Computed values

DFT (LDA) gives a PtPd$_5$(100) slab (C2/m) (9.0 Å thick) a workfunction of 5.6 eV.
DFT-HSE06 predicts that a TiPdIn(10$\bar{1}$0) slab (P6$_3$/mmc) (16.0 Å thick) has a workfunction of 4.8 eV.
DFT-PBEsol predicts that a Ni$_6$SbTe$_2$(100) slab (I4mm) (3.8 Å thick) has a workfunction of 4.5 eV.
DFT-r2SCAN gives the (11-20) surface of SrAu2AgZn2 (P-3m1) (6.7 Å film) a workfunction of 3.7 eV.
MS1 gives a (100) film of La2Rh2Bi (about 8 Å thick (on the ordered crystal's own axes)) a workfunction of 2.8 eV.
DFT-HSE06 predicts that a LaRh$_2$P$_2$(100) slab (I4/mmm) (8.3 Å thick) has a workfunction of 4.0 eV.
DFT-PBEsol gives the (110) surface of Mg5Zn (P4/mmm) (4.5 Å film) a workfunction of 3.6 eV.
DFT-r2SCAN predicts that a Rh$_2$Pd(0001) slab (P$\bar{3}$m1) (19.8 Å thick) has a workfunction of 5.3 eV.
DFT-PBEsol predicts that a D019 MoIr$_3$(10$\bar{1}$0) slab (9.5 Å thick) has a workfunction of 5.0 eV.
DFT-PBEsol gives a (010)-oriented slab of Y$_2$IrGe (~8 Å thick, indexed on the ordered crystal's axes, outermost Ir replaced by Co) a workfunction of 3.5 eV.
DFT-PBEsol predicts that a Zr$_3$GaO(100) slab (Cmcm) (5.2 Å thick) has a workfunction of 3.4 eV.
DFT-PBEsol gives a GeSiCSn(010) slab (Pmm2) (13.2 Å thick) a workfunction of 4.2 eV.